When an O atom (bonded to 2 In and 2 Ga; 3.30 Å from the defect) at an O vacancy holding one H (charge -1; as H on metal; the missing O was bonded to 2 In and 1 Zn; nearest metals In at 1.9 Å, In at 2.0 Å, In at 2.6 Å, Ga at 3.2 Å and Ga at 3.3 Å) in a-InGaZnO4 obtained at a quenching rate of 270 K ps⁻¹ is calculated with HSE06 on r²SCAN geometries (remark: such values missed their lab check; a learned potential made the glass; metals trap two of the electrons, and in HSE06 such forms are almost never as stable as charge +1; includes a lasting rearrangement of the glass), the ¹⁷O QCC (C_Q) is 3.43 MHz.